Computed values

Sn2PbSi in Pmm2, +0.75% biaxial strain in the (001) plane
functional: DFT-PBE
longest distance from Si to its first shell of neighbours: 2.761 Å
strain normal to the (001) plane: -0.748 %

zinc blende ZnSe, -0.75% equibiaxial strain in (110)
functional: GW (G0W0@PBE)
calculated band gap: 2.38 eV
measured: unstrained ZnSe (sphalerite, F-43m): band gap = 2.58 eV (at Γ)

monoclinic GaSbTe3 in Cc
functional: PET-OMAD-S (machine-learned potential)
energy of formation: -0.12 eV per atom

wurtzite magnesia in P63mc, +2% equibiaxial strain in (11-20)
functional: PET-OMat-S (machine-learned potential)
energy relative to the unstrained cell: 5.094 meV/atom
mean in-plane stress, positive in tension: 3.468 GPa

orthorhombic Hf2CN in Pmmn, under biaxial strain of -2.4% in the (100) plane, other dimensions fixed
functional: optB88-vdW
density of states within about 0.2 eV of the Fermi level: 0.186 states/eV per atom
energy relative to the unstrained cell: 29.50 meV/atom
mean in-plane stress, positive in tension: -17.25 GPa

tetragonal LaGaGe in I41md
functional: DFT-r2SCAN
energy of formation: -0.85 eV per atom

hexagonal Fe3GeS4O in P-6m2
functional: PET-OMat-S (machine-learned potential)
elastic constant C44: 6.78 GPa

rutile-type zirconium dioxide in P42/mnm
functional: optB86b-vdW
remark: doubtful: it includes the strain energy of another functional's geometry
energy of formation: -3.63 eV per atom
measured: ZrO2 (phase not stated): formation enthalpy = -1100.6 kJ/mol (298 K)

HfZr2TiS8 in Pmm2
functional: DFT-PBEsol
largest spin moment on one atom: 0.223 μB

Ge3Si in P3m1, +1.2% uniaxial strain along [1-100]
functional: PET-OMAD-S (machine-learned potential)
energy relative to the unstrained cell: 1.150 meV/atom
uniaxial stress, positive in tension: 1.388 GPa

Ti2Au3In3 in Amm2, on the lattice of Hf2Au3In3
functional: DFT-PBE
density of states within about 0.2 eV of the Fermi level: 0.680 states/eV per atom

low-cristobalite gallium orthophosphate
functional: DFT-PBEsol
longest distance from P to its first shell of neighbours: 1.543 Å

monoclinic Ge2SiN4 in P21/m, uniaxial [100] strain of +2%
functional: SCAN
calculated smallest direct gap: 3.150 eV

monoclinic ordered Mg0.25Zn0.75O in Cm, 46% unlike-species pairs, Cm ordering
functional: DFT-PBE
density: 4.785 g/cm³
mean distance to the nearest neighbour: 1.992 Å
lattice constant a: 10.55 Å
lattice constant b: 6.575 Å
lattice constant c: 7.753 Å
β of the conventional cell: 132.8 °

CaH4ZnO4, sheet, strained +0.5% along both in-plane axes
functional: rev-vdW-DF2
ionization potential: 4.41 eV

monoclinic Ga2AlAs3 in Cm
functional: PW91
remark: doubtful: it includes the strain energy of another functional's geometry
energy of formation: -0.43 eV per atom